r²SCAN+rVV10 predicts that Ti$_2$Se$_3$S [#164] (remark: metallic, and in good metals electrons carry most of the heat) has a Pugh's ductility index (B/G) of 1.46, a v$_l$ of 3.88 km s⁻¹, a speed of sound (transverse waves) of 2.32 km s⁻¹, a Debye-averaged speed of sound of 2.57 km s⁻¹, a Debye temperature T$_D$ of 276 K and a κ$_{min}$ of 0.62 W m⁻¹ K⁻¹.
r²SCAN+U shifted to the HSE06 gap gives MnV(PO$_4$)$_2$(OH)$_2$ [#2] a photon energy at which the direct absorption coefficient reaches 1 μm⁻¹ of 3.01 eV, a calculated absorption onset relative to the band gap of 0.25 eV, a photon energy at which the direct absorption coefficient reaches 10 μm⁻¹ of 3.63 eV, an α$_{dir}$(589 nm) of 0.00 per μm and a theoretical maximum power conversion efficiency of a 0.5 μm thick solar cell from direct absorption of 4.5 %.
r²SCAN predicts that In [#63] has a Fermi-level density of states of 0.44 per eV per atom.
r²SCAN+U gives BaV$_8$O$_{16}$ [#2] an onset of opposite-spin states below the top of the valence band of 2.16 eV and an onset of opposite-spin states above the bottom of the conduction band of 0.87 eV.
r²SCAN predicts that Y$_2$Ir$_3$PtAl$_4$ [#115] has a ħω_p of 4.28 eV, a square root of the mean-square Fermi velocity of 5.34 ×10⁵ m/s, a λ × ρ$_0$ of 14.8 ×10⁻¹⁶ Ω m², a plasma frequency along the direction where it is lowest of 3.84 eV, a highest plasma frequency ω$_p$ in any direction of 4.49 eV and a ρλ along the most favorable axis of 12.7 ×10⁻¹⁶ Ω m².
r²SCAN gives NaTlN [C2/m] a L* of 83, a redness (a*) of 2, a b* (CIELAB color) of 1 and a C* (CIELAB color) of 2.
r²SCAN predicts that YNiRuSi$_2$ [#119] has a L* of 76, a redness (a*) of 5, a b* (CIELAB color) of 11 and a C* (CIELAB color) of 12.
r²SCAN predicts that ScMg$_2$Cu [#139] has an elastic stiffness constant C$_{11}$ of 92.4 GPa, an elastic stiffness constant C$_{12}$ of 35.4 GPa, an elastic stiffness constant C$_{13}$ of 48.1 GPa, an elastic stiffness constant C$_{33}$ of 71.0 GPa, an elastic stiffness constant C$_{44}$ of 46.6 GPa and an elastic stiffness constant C$_{66}$ of 42.6 GPa.
r²SCAN predicts that V$_2$Mn$_{21}$C$_6$ [#1] has an average QTAIM atomic volume of V of 10.9 Å3, an average QTAIM atomic volume of Mn of 10.8 Å3 and an average QTAIM atomic volume of C of 9.8 Å3.
r²SCAN gives ScNi2In [Fm-3m] a Fermi-level density of states of 0.58 per eV per atom.
r²SCAN gives USF [P4/nmm] a saturation magnetic polarisation J$_s$ of 0.63 T and an electron spin polarisation at ε$_F$ of 79 %.
r²SCAN with spin–orbit coupling predicts that TlPbYBr$_6$ [#163] has a SOC-induced valence-band spin splitting of 0.00 meV, a spin-splitting parameter α of the valence band of 0.00 eV Å, a conduction-electron spin splitting of 0.00 meV and a SOC-induced spin-splitting parameter α (conduction band) of 0.00 eV Å.
r²SCAN gives Sc5Co2Au [I4/mcm] a nearest-neighbour Co–Co distance of 2.33 Å, a Sc–Co nearest-neighbor distance of 2.68 Å and a Sc–Au nearest-neighbor distance of 2.92 Å.
r²SCAN+U predicts that Ba$_3$FeGe$_5$O$_{14}$ [#5] has an energy above hull (E$_{hull}$) of 11 meV/atom and a density of 5.21 g/cm^3.
r²SCAN+rVV10 gives La$_3$AsS$_5$Br$_2$ [#9] a V/N of 25.7 A^3/atom.
r²SCAN gives Ti$_5$Co [#63] a Ti–Co nearest-neighbor distance of 2.38 Å and a nearest-neighbour Ti–Ti distance of 2.58 Å.
r²SCAN predicts that SrAu2InGa [I-4m2] has a Sr 4d PDOS at E$_F$ (states/eV/Sr atom) of 0.51, an Au 5d PDOS at E$_F$ (states/eV/Au atom) of 0.12, an In 5s PDOS at E$_F$ (states/eV/In atom) of 0.061, an In 5p PDOS at E$_F$ (states/eV/In atom) of 0.55, a Ga 4s PDOS at E$_F$ (states/eV/Ga atom) of 0.056 and a Ga 4p PDOS at E$_F$ (states/eV/Ga atom) of 0.62.
r²SCAN gives Ru-99 Mossbauer data on Ru$_2$TaIn [#123] a Ru isomer shift relative to Ru metal of -0.42 mm/s, a Ru quadrupole coupling constant of -0.24 mm/s, an electric field gradient (EFG) V$_{zz}$ at ruthenium nuclei of -3.13 ×10²¹ V/m² and an EFG asymmetry parameter η at the Ru site of 0.36.
r²SCAN gives Au2PdAl [Cmcm] a volume-normalised absorption cross-section of a small spherical particle in water over 400–700 nm of 21 μm²/μm³ and a volume-normalised absorption cross-section of a small spherical particle in water over 700–1350 nm of 4.5 μm²/μm³.
r²SCAN predicts that SrRh$_6$Ge$_4$ [#187] has an imaginary dielectric function ε$_2$ (interband only) at 3 eV of 14 and an imaginary dielectric function ε$_2$ (interband only) at 5 eV of 7.8.
r²SCAN predicts that Ca2UO5 [P21/c] has an elastic stiffness constant C$_{44}$ of 39.5 GPa, an elastic stiffness constant C$_{55}$ of 31.1 GPa, an elastic stiffness constant C$_{66}$ of 16.4 GPa, an elastic stiffness constant C$_{15}$ of 2.8 GPa, an elastic stiffness constant C$_{25}$ of -9.6 GPa and an elastic stiffness constant C$_{35}$ of 1.9 GPa.
r²SCAN+U+rVV10 predicts that In$_2$CrSnBr$_6$ [#2] has an average QTAIM atomic volume of In of 30.7 Å3, an average QTAIM atomic volume of Cr of 14.0 Å3, an average QTAIM atomic volume of Sn of 25.2 Å3 and an average QTAIM atomic volume of Br of 35.3 Å3.
r²SCAN+rVV10 predicts that K$_2$Tl$_2$Te$_2$Se [#12] has a formation energy of -0.71 eV per atom.
r²SCAN predicts that Zr$_4$TaAl$_3$ [#140] has a nearest-neighbour Al–Al distance of 2.68 Å, a nearest-neighbour Ta–Ta distance of 2.68 Å, a Ta–Al nearest-neighbor distance of 2.78 Å and a Zr–Al nearest-neighbor distance of 2.90 Å.